According to r2SCAN, In2O3 (Ia-3) with Pb on 6.25% of the In sites (1.9×10²¹ cm⁻³) (periodic array of neutral dopants, site beside 6 O, at the undoped r2SCAN lattice, site symmetry 2, no spin-orbit coupling) (remark: not checked against measurements; another form is close in energy, and other methods may prefer it; its carriers are neither clearly free nor bound) has a mean energy of the majority-spin Pb s level in the conduction band (above the valence band edge) of 2.34 eV, a bottom of the majority-spin Pb s level in the conduction band (above the valence band edge) of 2.14 eV, a top of the majority-spin Pb s level in the conduction band (above the valence band edge) of 2.44 eV, a filling of the majority-spin Pb s level in the conduction band of 49 % and a share on Pb of the majority-spin Pb s level in the conduction band of 32 %.